Simulation summary

At the r²SCAN+D3(BJ) level, ZnBiI (Cmcm) (+0.8% uniaxial strain along [001]) (remark: without LO-TO splitting) shows a maximum zone-center phonon frequency (no LO-TO splitting) of 192 cm-1.

At the DFT (PBEsol) level, ordered ZrTaSi0.5Ge0.5 (Imma) (+2% biaxial strain in the (001) plane, other dimensions held) (remark: without LO-TO splitting) shows a maximum zone-center phonon frequency (no LO-TO splitting) of 334 cm-1.

According to rVV10, HgF (I4/mmm) (at 4 GPa) (remark: without LO-TO splitting) has a maximum zone-center phonon frequency (no LO-TO splitting) of 311 cm-1.

At the r²SCAN+D3(BJ) level, H2HgF4 (C2/m) (at 6 GPa) (remark: doubtful: two programs disagree under rVV10; without LO-TO splitting) shows a maximum zone-center phonon frequency (no LO-TO splitting) of 2055 cm-1.

At the PET-OMat-S (machine-learned potential) level, Ba2Cu2CoO2S2 (I4/mmm) (at 6 GPa) (remark: doubtful: it relaxed to a cell whose proportions differ from the given one's by over 8%; without LO-TO splitting) shows a maximum zone-center phonon frequency (no LO-TO splitting) of 477 cm-1.

According to SevenNet-0 (machine-learned potential), LaAuCu2 (R3m) (remark: without LO-TO splitting) has a maximum zone-center phonon frequency (no LO-TO splitting) of 189 cm-1.

According to PET-OMat-S (machine-learned potential), LaMoGeN (P4/nmm) (remark: without LO-TO splitting) has a maximum zone-center phonon frequency (no LO-TO splitting) of 612 cm-1.

At the PET-OMAD-S (machine-learned potential) level, BAl4N2As3 (I-4m2) (remark: without LO-TO splitting) shows a maximum zone-center phonon frequency (no LO-TO splitting) of 632 cm-1.

At the HSE06+D3(BJ) level, MgS2O6 (R3) (remark: without LO-TO splitting) shows a maximum zone-center phonon frequency (no LO-TO splitting) of 1268 cm-1.

According to DFT (PBEsol), LiYTe2 (R-3m) (remark: without LO-TO splitting) has a maximum zone-center phonon frequency (no LO-TO splitting) of 230 cm-1.

At the HSE06 hybrid DFT level, RuIr5 (Cmmm) (remark: without LO-TO splitting) shows a maximum zone-center phonon frequency (no LO-TO splitting) of 231 cm-1.

At the HSE06 hybrid DFT level, NbIr5 (Cmmm) (remark: without LO-TO splitting) shows a maximum zone-center phonon frequency (no LO-TO splitting) of 242 cm-1.

According to DFT (PBEsol), Rb2AsOF5 (I4mm) (remark: without LO-TO splitting) has a maximum zone-center phonon frequency (no LO-TO splitting) of 846 cm-1.

At the DFT (PBEsol) level, ordered Cd0.25Zn0.75Se (R3m) (remark: without LO-TO splitting) shows a maximum zone-center phonon frequency (no LO-TO splitting) of 234 cm-1.

At the DFT (PBEsol) level, YInSe2 (R-3m) (remark: without LO-TO splitting) shows a maximum zone-center phonon frequency (no LO-TO splitting) of 202 cm-1.

At the r²SCAN+D3(BJ) level, ordered In0.5Ga0.5S0.75Se0.25 (P3m1) (at 4.5 GPa) (remark: without LO-TO splitting) shows a maximum zone-center phonon frequency (no LO-TO splitting) of 355 cm-1.

According to PET-MAD-S 1.6 (machine-learned potential), ordered In0.5Ga0.5Sb (P-4m2) (+3.6% shear strain between [110] and [001]) (remark: without LO-TO splitting) has a maximum zone-center phonon frequency (no LO-TO splitting) of 212 cm-1.

According to PET-OMAD-S (machine-learned potential), MgHgBeS3 (Imm2) (-4.5% biaxial strain in the (001) plane, other dimensions held) (remark: without LO-TO splitting) has a maximum zone-center phonon frequency (no LO-TO splitting) of 586 cm-1.

At the r2SCAN meta-GGA level, WPd3 (I4/mmm) (+2% uniaxial strain along [110]) (remark: without LO-TO splitting) shows a maximum zone-center phonon frequency (no LO-TO splitting) of 230 cm-1.

According to r2SCAN meta-GGA, KP3 (I4/mcm) (remark: without LO-TO splitting) has a maximum zone-center phonon frequency (no LO-TO splitting) of 817 cm-1.

According to PET-OMAD-S (machine-learned potential), SrCa4CdS6 (C2/m) (remark: without LO-TO splitting) has a maximum zone-center phonon frequency (no LO-TO splitting) of 266 cm-1.

According to PET-OMat-S (machine-learned potential), ZrNi2Cd3 (P6/mmm) (remark: without LO-TO splitting) has a maximum zone-center phonon frequency (no LO-TO splitting) of 287 cm-1.

According to HSE06 hybrid DFT, ordered CdS0.25Se0.75 (Pm) (+0.8% biaxial strain in the (001) plane) (remark: without LO-TO splitting) has a maximum zone-center phonon frequency (no LO-TO splitting) of 257 cm-1.

According to HSE06 hybrid DFT, Cr2Mn3Al (P4/mmm) (+3% biaxial strain in the (001) plane) (remark: without LO-TO splitting) has a maximum zone-center phonon frequency (no LO-TO splitting) of 431 cm-1.

At the r²SCAN+D3(BJ) level, RhO2F6 (P-1) (at 2 GPa) (remark: without LO-TO splitting) shows a maximum zone-center phonon frequency (no LO-TO splitting) of 1653 cm-1.

According to DFT (PBEsol), L12 MnPt3 (Pm-3m) (+1% biaxial strain in the (111) plane) (remark: without LO-TO splitting) has a maximum zone-center phonon frequency (no LO-TO splitting) of 209 cm-1.

According to MACE-MPA-0+D3(BJ) (machine-learned potential), Ba3Al4O9 (R-3m) (remark: without LO-TO splitting) has a maximum zone-center phonon frequency (no LO-TO splitting) of 699 cm-1.

According to DFT (PBEsol), CaSn2 (P-3m1) (+4.5% uniaxial strain along [11-20], other dimensions held) (remark: without LO-TO splitting) has a maximum zone-center phonon frequency (no LO-TO splitting) of 157 cm-1.

According to vdW-DF3-opt1, SrGa2Bi (P4/mmm) (remark: without LO-TO splitting) has a maximum zone-center phonon frequency (no LO-TO splitting) of 150 cm-1.

According to PET-OMat-S (machine-learned potential), MoCo2B2 (I4/mmm) (remark: without LO-TO splitting) has a maximum zone-center phonon frequency (no LO-TO splitting) of 696 cm-1.

According to HSE12, Nb2Pt (I4/mcm) (remark: without LO-TO splitting) has a maximum zone-center phonon frequency (no LO-TO splitting) of 278 cm-1.

At the PET-OMAD-S (machine-learned potential) level, ordered PbS0.4Se0.6 (I4/mmm) (remark: without LO-TO splitting) shows a maximum zone-center phonon frequency (no LO-TO splitting) of 177 cm-1.